Simulation summary

MgZnSn2As4 [I-4], (001) surface, ending in half a plane of As over MgSn, from the bulk band edges
functional: DFT-HSE06
electron affinity: 4.41 eV

SrHfO3 [Pnma], (001) surface, ending in 2 O over O, from the bulk band edges
functional: DFT-r2SCAN
electron affinity: 1.61 eV

(100)-oriented cubic Ca3AsBr3 surface [Pm-3m], top layer CaBr2, then Ca2AsBr, from the bulk band edges
functional: DFT-HSE06
electron affinity: 1.98 eV

Nd$_{2}$Te$_{3}$(101) [Pnma, orthorhombic], Te termination above Te and NdTe, from the bulk band edges
functional: r2SCAN+rVV10
remark: 4f levels left out
electron affinity: 5.18 eV

Ge2Se3S [Cm], (20-1) surface, ending in Se over Se and 2 Ge, from the bulk band edges
functional: DFT-HSE06
electron affinity: 4.31 eV

GaLiSi$_{2}$O$_{6}$(110) [C2/c, monoclinic], O termination above GaO, from the bulk band edges
functional: DFT-HSE06
electron affinity: 2.78 eV

Zr$_{3}$N$_{4}$(001) [Pnma, orthorhombic], N termination above N, Zr and Zr, from the bulk band edges
functional: DFT-HSE06
electron affinity: 3.99 eV

C$_{10}$H$_{12}$Br$_{10}$S$_{8}$(001) [P$\bar{1}$, triclinic], H termination above H and C, from the bulk band edges
functional: r2SCAN+rVV10
electron affinity: 3.78 eV

CdZr$_{4}$P$_{6}$O$_{24}$(0001) [R$\bar{3}$, rhombohedral], Zr termination above 3 O, from the bulk band edges
functional: DFT-HSE06
electron affinity: 2.60 eV

GeSi$_{3}$(101) [P$\bar{4}$m2, tetragonal], GeSi termination above 2 Si, from the bulk band edges
functional: DFT-r2SCAN
electron affinity: 4.65 eV

GeNTe(023) [C2/m, monoclinic], N termination above half a plane of Te and N, from the bulk band edges
functional: DFT-HSE06
electron affinity: 3.62 eV

V2SiO4 [Fd-3m], (110) surface, ending in half a plane of V over O, from the bulk band edges
functional: DFT-HSE06
electron affinity: 1.71 eV

ternary skutterudite Rh2Ge3Se3 [R-3], (11-20) surface, ending in Ge over Ge2Se2, from the bulk band edges
functional: DFT-r2SCAN
electron affinity: 3.97 eV

rutile MnF$_{2}$(110) [P4$_{2}$/mnm, tetragonal], F termination above Mn$_{2}$F$_{2}$, from the bulk band edges
functional: DFT-HSE06
electron affinity: 2.88 eV

Ba$_{2}$CaH$_{6}$P$_{4}$O$_{16}$(010) [P2$_{1}$/c, monoclinic], H termination above O, O, PO and H, from the bulk band edges
functional: DFT-r2SCAN
electron affinity: 1.06 eV

InMg$_{2}$SbN$_{4}$(110) [Pmn2$_{1}$, orthorhombic], InN termination above MgN, from the bulk band edges
functional: DFT-r2SCAN
electron affinity: 3.66 eV

rhombohedral samarium ferroborate [R32, No. 155], (11-23) surface plane, top layer O (out of BO), then half a layer of B, Sm, half a layer of O, O, O, half a layer of Fe, BO, 2 O, half a layer of O and Fe, from the bulk band edges
functional: r2SCAN+U
remark: 4f levels left out
electron affinity: 4.29 eV

La$_{5}$Li$_{5}$Si$_{4}$N$_{12}$(110) [P$\bar{4}$b2, tetragonal], half a plane of La$_{4}$N$_{4}$ termination above N, from the bulk band edges
functional: DFT-HSE06
electron affinity: 0.36 eV

CrMgO$_{4}$(001) [C2/m, monoclinic], O termination above Cr, from the bulk band edges
functional: DFT-HSE06
electron affinity: 5.24 eV

(010)-oriented monoclinic MnAlTeO6 surface [C2/c], top layer Al, then 2 O and TeO2, from the bulk band edges
functional: r2SCAN+U
electron affinity: 5.77 eV

BaSnGeO5 [C2/c], (110) surface, ending in O over Ba, from the bulk band edges
functional: DFT-HSE06
electron affinity: 4.14 eV

CuCaAs(10$\bar{1}$1) [P6$_{3}$/mmc, hexagonal], half a plane of Ca termination above Cu, from the bulk band edges
functional: DFT-HSE06
electron affinity: 1.91 eV

BiInPd$_{2}$Ti$_{2}$(211) [I$\bar{4}$2d, tetragonal], half a plane of TiIn termination above Pd, TiBi and Pd, from the bulk band edges
functional: DFT-r2SCAN
electron affinity: 3.83 eV

As$_{2}$O$_{3}$(30$\bar{1}$) [P2$_{1}$, monoclinic], O termination above O and AsO, from the bulk band edges
functional: DFT-HSE06
electron affinity: 2.25 eV

Al$_{4}$Y$_{2}$Sr$_{6}$O$_{15}$(20$\bar{1}$) [C2, monoclinic], half a plane of Sr termination above O, from the bulk band edges
functional: DFT-r2SCAN
electron affinity: 0.28 eV

HfSr$_{6}$O$_{8}$(210) [Fm$\bar{3}$m, cubic], O termination above Sr$_{4}$O$_{2}$, from the bulk band edges
functional: DFT-HSE06
electron affinity: -0.33 eV

BaIn2Se4 [Fddd], (011) surface, ending in 4 Se over In, from the bulk band edges
functional: r2SCAN+rVV10
electron affinity: 3.93 eV

CuGd$_{3}$O$_{6}$(01$\bar{1}$) [P$\bar{1}$, triclinic], half a plane of CuO$_{2}$ termination above GdO, from the bulk band edges
functional: DFT-HSE06
electron affinity: 4.52 eV

scheelite SrWO4 [I41/a], (101) surface, ending in Sr over O, from the bulk band edges
functional: DFT-HSE06
electron affinity: 0.75 eV

Sc2GeO5 [C2/c], (001) surface, ending in half a plane of Sc over O, O, 2 O, Sc, GeO, GeO, Sc, 2 O, O, O and 2 Sc, from the bulk band edges
functional: DFT-HSE06
electron affinity: 0.65 eV

Cu2HgSiSe4 [I-42m], (112) surface, ending in 2 Se over Se, from the bulk band edges
functional: DFT-HSE06
electron affinity: 4.87 eV

In$_{2}$Cu$_{2}$SeS$_{3}$(20$\bar{1}$) [C2, monoclinic], S termination above In, from the bulk band edges
functional: DFT-HSE06
electron affinity: 4.84 eV